DFT results

With optB86b-vdW, we obtain for an antiparallel bilayer of boron phosphide on MoS2 in AbA Ac stacking (sites lettered from the bottom, anions in capitals, strained to a common lattice) (remark: not checked against measurements; sensitive to the choice of valence shells) an energy relative to AbA Ba stacking of 25.08 meV per unit cell and a perpendicular distance between facing atomic planes of neighbouring layers of 3.646 angstrom.